Calculated properties

Calculations on ullmannite-type NiSbSe with r²SCAN yield an optical dielectric constant (real part, 633 nm) of 6.5 and an imaginary permittivity ε″ at 633 nm of 20.
Calculations on AgBaIn2Zn (space group #44) with r²SCAN yield a density of states at the Fermi level of 0.62 per eV per atom.
With r²SCAN, we obtain for Ga4Mg4Sr5 (space group #87) a shear modulus G of 14.8 GPa, a modulus of elasticity in tension of 38.5 GPa, a ν of 0.30, a calculated density of 3.58 g/cm3, a bulk modulus (K) of 31.6 GPa and a universal anisotropic index of 3.7.
Calculations on AgCl4KSr (space group #11) with r²SCAN+rVV10 shifted to the HSE06 gap yield a refractive index n (λ → ∞) of 1.71, an electronic part of the relative permittivity (ε_el) of 2.93, an index of refraction at 589 nm of 1.74, a long-wavelength Δn of 0.047, a Δn(589 nm) of 0.050 and an Abbe value of 41.